Mg2CdZnO4 (P-4m2) was studied in MACE-MPA-0 (machine-learned potential), where its lowest optical phonon at the zone centre (negative if imaginary) equals 75.31 cm⁻¹.